According to r²SCAN, Sc2Se3 (Fddd) has a minimum Sc–Se interatomic distance of 2.69 angstrom.